DFT results

| crystal | space group | method | electrical resistivity at 300 K [μΩ-cm] |
|---|---|---|---|
| hexagonal SmNiP | P6₃/mmc | r2SCAN | 41 |
| Sc2RhIr | Fm-3m | r2SCAN | 5 |
| NdB2C | Pbam | r2SCAN | 37 |
| hexagonal Rh₃Sn₂Bi | P6̄2m | PBEsol | 17 |
| cubic PbPt₆O₈ | Pm3̄ | r2SCAN | 16 |
| LiZr3N4 | I4/mmm | PBEsol | 20 |
| hexagonal Sr₂PtCuSb₂ | P6̄m2 | r2SCAN | 32 |
| rhombohedral ScTi₄B₆C₂ | R3̄m | r2SCAN | 10 |
| cubic DyCu₂In | Fm3̄m | r2SCAN | 16 |
| tetragonal Mg₂HfRh₂Ag | P4/mmm | r2SCAN | 11 |
| rhombohedral ordered Zr₀.₅Ti₀.₅N | R3̄m | PBEsol | 16 |
| tetragonal HfSiAs | P4/nmm | r2SCAN | 18 |